First-principles data

| compound | case | method | remark | high-frequency dielectric constant along a | relative permittivity at optical frequencies for E ∥ b | ε_∞ along c |
|---|---|---|---|---|---|---|
| rutile (110) TiO2/HfO2 SL | repeated bilayers of 1 and 3 cation planes, free of stress, Pm symmetry, axes follow the ideal rutile cell, labeled so that a ≤ b | GGA-PBEsol | the same calculation in PBEsol on the r2SCAN+rVV10 structure missed its lab check | 4.91 | 4.91 | 5.50 |